| formula | symmetry | functional | result |
|---|---|---|---|
| Li2SrZn2Ge2 | R-3m | DFT-r2SCAN | colour parameter L* 72; CIELAB a* -2; b* 2; CIELAB chroma C* 3 |
| YCuZnAs2 | P3m1 | r2SCAN shifted to the HSE06 gap | n_o(589 nm) 4.90; refractive index at 589 nm for light polarized along c 4.61 |